r2SCAN meta-GGA run on tetragonal GaNiPt2 (I4/mmm, #139) (remark: the magnetic order is undecided) finished: net magnetization = 0.00 μB/atom
r2SCAN meta-GGA run on trigonal C3Hg2Zr4 (P-3m1, #164) finished: net magnetization = 0.00 μB/atom
r2SCAN+rVV10 run on SnS2 (Ibam) finished: net magnetization = 0.00 μB/atom
r2SCAN meta-GGA run on trigonal C8KNb12Se8 (P-3m1, #164) finished: net magnetization = 0.00 μB/atom
r2SCAN meta-GGA run on cubic Pb3Sc4 (I-43d, #220) finished: net magnetization = 0.00 μB/atom
r2SCAN meta-GGA run on GdCu18In9Ga8O36 (P-3m1) (remark: the magnetic order is undecided) finished: net magnetization = 0.10 μB/atom
r2SCAN meta-GGA run on monoclinic MgO6Zn5 (Cm, #8) finished: net magnetization = 0.00 μB/atom
r2SCAN meta-GGA run on cubic SbTc (P213, #198) finished: net magnetization = 0.00 μB/atom
r2SCAN meta-GGA run on orthorhombic Nb6PbTe (Cmcm, #63) finished: net magnetization = 0.00 μB/atom
r2SCAN meta-GGA run on orthorhombic GeO4Sn (Cmmm, #65) finished: net magnetization = 0.00 μB/atom
r2SCAN meta-GGA run on orthorhombic BiLuNiPt2Sn2Zr2 (C2221, #20) finished: net magnetization = 0.00 μB/atom
r2SCAN+rVV10 run on monoclinic AgAlTe3Zn (Cm, #8) finished: net magnetization = 0.00 μB/atom
r2SCAN meta-GGA run on tetragonal GeMg2N4Sn (I-4, #82) finished: net magnetization = 0.00 μB/atom
r2SCAN meta-GGA run on rhombohedral AlCo3Hf2 (R-3m, #166) (remark: the magnetic order is undecided) finished: net magnetization = 0.00 μB/atom
r2SCAN meta-GGA run on rhombohedral B2EuO4 (R-3, #148) (remark: the magnetic order is undecided) finished: net magnetization = 1.00 μB/atom
r2SCAN meta-GGA run on CsSrMnCrN4 (Pbcm) (remark: the magnetic order is undecided) finished: net magnetization = 0.04 μB/atom